First-principles data

LaPtAuGa2 (P4/nmm), (110) surface, 6.6 Å film / r2SCAN / vacuum work function: 3.80 eV
silver indium diselenide (Pna2₁, No. 33) / HSE06 / lattice parameter a: 7.391 Å / length of lattice vector b: 8.686 Å / unit cell dimension c: 7.054 Å / density: 5.583 g/cc / mean nearest-neighbour (NN) spacing: 2.614 Å / average bond length from Se to its 4 closest atoms: 2.640 Å [observed: AgInSe2 (chalcopyrite, I-42d): density = 5.8 g/cm³]
VWRu, (100) film, about 8 Å thick, with Fe for the outermost Ru / r2SCAN (remark: doubtful) / vacuum work function: 3.80 eV
TiTaCo3Cu (R3m), Sc substituting for Ti, 1 in 4 / r2SCAN / mean density of states in a window of roughly ±0.4 eV centred on E_F: 1.227 states/eV per atom
tantalum tungsten nitride (TaWN) (P3m1, No. 156) / r2SCAN / volume: 12.8 Å³ per atom
Pd5Ni3 (P4/mmm), Ag substituting for Ni (site 1 of 2), 16.7% Ag / LDA / mean density of states in a window of roughly ±0.4 eV centred on E_F: 1.524 states/eV per atom / spin polarisation of the electronic states near the Fermi level: -39.06 % / total spin moment m_s of the cell: 6.397 μB / largest on-site spin moment: 0.778 μB
Hf-Rh-Pd-Al compound Hf₃RhPd₂Al₃ (P6̄2m, No. 189), (101̄0) face, thickness t = 6.2 Å / mBEEF / mean density of states in a window of roughly ±0.2 eV centred on E_F: 0.943 states/eV per atom
Ca-Zn-Ga compound Ca₂ZnGa₆ (C2/m, No. 12), (110) face, thickness t = 5.0 Å / PBEsol / vacuum work function: 2.85 eV
Ba2Sr2Bi2S (I4/mmm) / PET-OMat-S (machine-learned potential) / bulk modulus: 29 GPa
NbWMo2C2 (P21) / SevenNet-l3i5 (machine-learned potential) (remark: without LO-TO splitting) / highest phonon wavenumber at q = 0 (without LO–TO splitting): 606 cm^-1
lanthanum yttrium nickel germanide (LaYNi₂Ge₄) (Amm2, No. 38), (110) face, thickness t = 4.4 Å / r2SCAN / surface energy per unit area: 1.28 J/m^2
Mn-Pd-Au compound Mn₂Pd₃Au₆ (C2/m, No. 12), (001) face, thickness t = 9.8 Å / PBEsol+SOC / mean density of states in a window of roughly ±0.2 eV centred on E_F: 0.409 states/eV per atom / largest on-site spin moment: 4.034 μB / largest absolute orbital contribution to an atom's magnetic moment: 0.020 μB